r2SCAN with semicore states predicts that a Ga atom (bonded to 4 O at 1.83 to 1.88 Å) in amorphous gallium zinc oxide with an atomic Ga:Zn ratio of 1:5 (defect-free, melt-quenched sample 3) (remark: such values missed their lab check; a learned potential made the glass) has a ⁷¹Ga C_Q of 17.0 MHz. DFT-HSE06 gives the vacancy-H pair (Vac_Si–Hᵢ) in quartz (SiO₂) in P3₂21, No. 154 (lowest-energy configuration for each charge state) (remark: not checked against measurements) a (+/0) level relative to the valence band maximum of 2.40 eV. HSE06 (partly with r2SCAN force constants) + T-matrix gives a Sc atom occupying a C lattice site (Sc_C) in 4H-SiC (4H, h C site, q=+3, 2 unpaired electrons, Sc off-site, akin to an interstitial beside a vacancy) (remark: not checked against measurements; the defect's scattering is probably a little low; a charged defect's resonance can depend on the cell's size; leaves out scattering by the defect's spin or reorientation; from a small supercell, whose images affect the defect strongly) a lowest phonon scattering resonance frequency (sharp or broad) from phase-shift analysis of 4.7 THz. HISS predicts that a Si dangling bond (backed by two Si and one O) near the interface of Al-doped HfO2/SiO2 on Si(001) (0.4 Å into the Si from interface 4, the lower (001) face of Si against SiO2, total charge 0, reaction: Si• + H2 → Si-H + H) (remark: one path at one site in one model; the released atom ends up bonded, not free; an end point may not be fully relaxed; the path dips below its start; the reactants have a lower arrangement; the same calculation in HSE06 missed its lab check) has a forward reaction barrier of 0.74 eV and a reaction energy, ΔE of -0.22 eV. r2SCAN with a full core hole gives an O atom (neighbours Zn at 1.94 Å (which has 4 O), Zn at 1.95 Å (4 O), In at 2.11 Å (5 O); 3.9 Å from the defect) at an O vacancy (charge 0; the missing O was bonded to 1 In and 3 Zn; nearest metals Zn at 1.6 Å, Zn at 2.1 Å, Zn at 2.3 Å, In at 2.6 Å and Zn at 3.3 Å) in amorphous indium zinc oxide with an atomic In:Zn ratio of 1:5 (remark: such values missed their lab check; a learned potential made the glass) an O K-edge absorption onset shift relative to the same atom without the defect of -0.46 eV and an O K-edge XAS spectral centroid relative to that of the same atom in the absence of the defect of 0.17 eV. ωB97M-V/C-PCM//B3LYP-D4 gives the aqueous oxidation of the Si-H bond of Si(OSiH₃)₂(SiH₃)-H (a cluster model of silicon's native oxide) by ClO⁻ (stepwise oxidation mechanism, 3 additional explicit waters, etchant concentration 1 mol/L) (remark: this method missed its lab check; only the oxidant's O transfer was searched, and its Cl transfer may be much faster) an overall free-energy barrier ΔG‡ (25 °C, largest climb from the reactants or any earlier minimum) of 65.5 kJ mol⁻¹ and a log10 of the reaction rate per bond in 1/s from the Eyring equation at 25 °C with 1 M etchant of 1.3. r2SCAN+rVV10//rev-vdW-DF2 predicts that the elementary step *N₂H₄ → 2 *NH₂ on Mo(321) in the presence of 9.0 preadsorbed CO species per nm² (surface cell area 1.11 nm²) (remark: the same calculation in rev-vdW-DF2 missed its lab check on clean surfaces' barriers; the layer has a lower arrangement that the search missed; counts from the reactant's rearranged layer; the search may have missed a lower arrangement of the layer; any barrier to entering the layer is left out) has an apparent activation barrier, referenced to the gas-phase reactant of -1.99 eV. DD-PBE0 on HSE06 geometries gives Nb on Zr's site next to interstitial O in monoclinic ZrO2 in P21/c (charge -2, spin 1/2, about C1 symmetry, nucleus: Zr with 7 O at 2.05 to 2.38 Å, 3.42 Å from the atom with the most spin) (remark: not checked against measurements) a quadrupolar coupling constant of ⁹¹Zr of -32.3 MHz. DFT-HSE06 gives the Ba-vacancy pair (Ba_Hf–Vac_O) in monoclinic HfO₂ (charge -1, spin 1/2, on the O site with 3 Hf at a mean 2.08 Å, about C1 symmetry, nucleus: Hf with 6 O at 2.07 to 2.19 Å, with the most spin) a Voronoi spin population of the atom of 0.293 electrons, a l = 0 projected spin population in the atom's PAW sphere of 0.007 electrons, a p-projected spin magnetization within the atom's PAW sphere of 0.010 electrons and an integrated d spin density inside the atomic PAW sphere of 0.129 electrons. HSE06 ΔSCF on r2SCAN geometries gives the nearest metal to an H on metal at an O vacancy holding two H (charge +2) in amorphous In-Zn oxide (In:Zn = 2:1) (remark: not checked against measurements; a learned potential made the glass; some sites include a lasting rearrangement of the glass) an In 3d binding energy shift scatter (1σ, 6 sites where the selected atom is In) of 0.23 eV. PBE0-D3(BJ)/SMD//B3LYP-D4 gives the aqueous cleavage of the Si-O bond of Si(OH)F2-OSi(OH)3 (a cluster model of SiO2) by two HF (3 further explicit waters, etchant at 1 mol/L, its parts already together, associative path) (remark: this method missed its lab check) a ΔG(INT3, adduct) vs. separated reactants at 25 °C of 7.5 kJ mol⁻¹, a ΔG_IM4 relative to the sum of the isolated reactants (adduct, T = 25 °C) of -1.9 kJ mol⁻¹, a Gibbs free energy at 25 °C of the fifth transition structure (breaking Si–O bond) referenced to the infinitely separated reactants of 13.1 kJ mol⁻¹ and a G(product complex) − G(separated reactants) at 25 °C of -3.6 kJ mol⁻¹. r2SCAN with half a core hole gives an O atom (of a hydroxyl; neighbours Ga at 1.92 Å (which has 5 O), Zn at 2.00 Å (4 O), In at 2.35 Å (6 O); H at 1.008 Å; 1.01 Å from the defect) at interstitial H (charge +1; as a hydroxyl; nearest metals Zn at 2.4 Å, Ga at 2.4 Å, Zn at 2.6 Å, In at 2.7 Å and Ga at 2.8 Å) in amorphous mixed oxide of indium, gallium and zinc in the atomic proportions 1:1:4 (1 eV broadening applied, energy calibrant: measured ZnO peak) (remark: not checked against measurements; a learned potential made the glass; includes a lasting rearrangement of the glass) a X-ray absorption cross-section σ at O K-edge peak 1 of 3 of 0.88 Mb, an O K-edge absorption cross section at the 2nd of 3 peaks of 1.98 Mb and an O K-edge XAS peak height (absolute cross section, 3rd of 3 peaks) of 0.49 Mb. DFT-r2SCAN predicts that an O atom (bonded to 1 Ga and 3 Zn; 3.38 Å from the defect) at interstitial H (charge +1; as a hydroxyl; nearest metals Ga at 2.5 Å, Ga at 2.6 Å, Ga at 2.6 Å, Zn at 2.7 Å and In at 2.8 Å) in amorphous In-Ga-Zn oxide (In:Ga:Zn = 2:3:1) (remark: such values missed their lab check; a learned potential made the glass) has a NQCC C_Q for ¹⁷O of -1.34 MHz and an asymmetry parameter of the nuclear quadrupole interaction of 0.51. r2SCAN + transition-state theory with a kT/h prefactor gives a threefold-coordinated C atom with one dangling bond and three Si neighbours, near the interface between SiO₂ and the polar (0001) and (000-1) faces of 4H-SiC (model no. 3) (0.8 Å into the 4H-SiC from interface 2, the C face, (000-1), of 4H-SiC against SiO2, total charge +1, reaction: C-H + H in a bond of the channel → bare C + H2) (remark: one path at one site in one model; the bonds that change differ from those named; more than one step, with one saddle converged; a lower spin state wasn't relaxed; the same calculation in HSE06 missed its lab check) a log10 kf (kf in s⁻¹, ZPE-corrected) at 125 °C of -12.0 and a log10 kf (kf in s⁻¹, ZPE-corrected) at 400 °C of -1.6. r2SCAN ΔSCF on HSE06 geometries predicts that a Hf atom (bonded to 6 O at 2.02 to 2.81 Å; 3.1 Å from the defect's centre; 1.1 Å into the monoclinic HfO2 from the interface) at an O vacancy (charge -2; 3.4 Å into the monoclinic HfO2 from the interface) in a stack of monoclinic HfO2(001) on amorphous SiO2 (remark: atoms' shifts narrowly missed their lab check; one small model of the interface; the frozen core made Hf's shifts 21% too large in test molecules) has a Hf 4f core-electron binding energy (CEBE) minus its mean inside the monoclinic HfO₂ without the defect of -1.47 eV. r2SCAN + T-matrix and Boltzmann transport predicts that a Ru interstitial (Ruᵢ) in diamond cubic Si (charge state 0, 2 unpaired spins, defect concentration 1e20 cm⁻³) (remark: this method missed its lab check; leaves out scattering by the defect's spin or reorientation) has a lattice thermal conductivity (T = 300 K, boundary mean free path Λb = 20 nm) of 12.9 W/(m·K), a lattice thermal conductivity (T = 300 K, boundary mean free path Λb = 100 nm) of 23.9 W/(m·K) and a lattice thermal conductivity (T = 300 K, boundary mean free path Λb = 1000 nm) of 35.8 W/(m·K). LAK on r2SCAN geometries gives an In atom (bonded to 4 O at 2.04 to 2.08 Å) in amorphous mixed oxide of indium, gallium and zinc in the atomic proportions 3:2:1 (defect-free, melt-quenched sample 7) (remark: such values missed their lab check, which had only other elements; a learned potential made the glass) an indium-115 quadrupolar coupling C_Q of -152 MHz. HSE06 on r2SCAN geometries predicts that an O atom (bonded to 1 Ga and 2 Zn; 3.52 Å from the defect) at an O vacancy with one H 2.2 Å away (charge -1; as H on metal; the missing O was bonded to 2 Ga and 1 Zn; the metals nearest to the vacant site are Ga at 1.2 Å, Zn at 1.9 Å, Ga at 2.4 Å, Ga at 2.7 Å and Zn at 3.1 Å) in amorphous Ga-Zn oxide (Ga:Zn = 2:1) (remark: such values missed their lab check; a learned potential made the glass; metals trap two of the electrons; the sign means little, as η is near 1) has a NQCC C_Q for ¹⁷O of -3.70 MHz. DFT-r2SCAN predicts that an O atom (bonded to 1 In and 2 Ga; 1.86 Å from the defect) at interstitial H (charge -1; as a hydroxyl; nearest metals Ga at 2.4 Å, Ga at 2.5 Å, Ga at 2.7 Å, Ga at 2.8 Å and In at 3.2 Å) in amorphous indium gallium oxide with an atomic In:Ga ratio of 1:2 (remark: not checked against measurements; a learned potential made the glass; it may ionize in a larger cell; metals trap two of the electrons, and in HSE06 such forms are almost never as stable as charge +1; without the cell's charged background, about 0.2 eV higher per unit of positive charge; with the core hole its sign may differ) has a ΔEB(O 1s, initial state) with respect to the pristine-film O average of -0.55 eV and an O 1s BE shift (initial state only, same atom, defective minus pristine) of 0.31 eV. harmonic transition-state theory on optB88-vdW//rev-vdW-DF2 predicts that SiCl₄* → SiCl₃* + Cl*, Co/Si-terminated CoSi(100), 0.6 iPr-dad nm⁻² precoverage (1.56 nm² cell, iPr-dad: 1,4-diisopropyl-1,4-diazabutadiene) (remark: the same calculation in rev-vdW-DF2 missed its lab check on clean surfaces' barriers; any barrier to entering the layer is left out; DFT didn't follow the whole path; may be too fast, as any rise to the separated fragments isn't counted) has a log10 of the reactive sticking coefficient at 300 °C, neglecting site blocking by the layer of -0.1. RPBE//r2SCAN+rVV10 gives the reaction O-InEt2* + H2O → O-InEt(OH)* + C2H6 (co-reactant's ligand exchange; following O-H* + InEt3 → O-InEt2* + C2H6; the grafted In is bonded to one O and two OH of the surface) on hydroxylated β-Ga₂O₃ substrate, (010) face, OH site density 5.8 nm^-2 (terminal) and 5.8 nm^-2 (bridging) (1.37 nm² surface cell) (remark: r2SCAN+rVV10 missed its lab check on barriers; a higher saddle may lie on the way; a lower path may exist; the saddle covers only a later part of the step; the saddle covers only part of the step) an energy barrier of the reverse surface reaction, from adsorbed products of 1.77 eV. rev-vdW-DF2 on r2SCAN+rVV10 geometries gives the reaction Al-N + H2 → Al-H + H-N of one molecule with one Al-N bond in amorphous Al3O3N (at one 1.93 Å bond picked for a low product, with the attacked Al bonded to 2 O and 2 N, and the leaving N to 4 Al at angles of 100°, 107° and 107° to the bond) (remark: barely checked against measurements; a learned potential made the glass; other bonds change too; probably about 0.2 eV too low, to judge by coupled cluster on molecules; the search is unsure in glasses with a metal) a transition state energy ETS (referenced to the free gas and pristine glass) of 2.50 eV and an activation energy relative to the molecule's lowest-energy state next to the bond of 1.21 eV. LAK on r2SCAN geometries predicts that AlSb (F-43m) with Be on 6.25% of the Al sites (1.1×10²¹ cm⁻³) (periodic array of neutral dopants, at the undoped r2SCAN+rVV10 lattice, no spin-orbit coupling) (remark: not checked against measurements) has a number of valence-band holes per acceptor of 1. rev-vdW-DF2 gives cyclo[CH(SiH)CHCHCHCH](ads) on Mo₅Si₃(110), Si-terminated a minimum Si(ads)-Si(surf) bond distance of 2.41 angstrom, a shortest Si–Mo bond length between adsorbate and surface of 2.52 angstrom, a shortest C–Si bond length between adsorbate and surface of 1.93 angstrom, an internal Si-H bond length of the adsorbate of 1.50 angstrom, an internal Si-C bond length of the adsorbate of 1.92 angstrom and a d_max(C-C) within the adsorbate of 1.56 angstrom.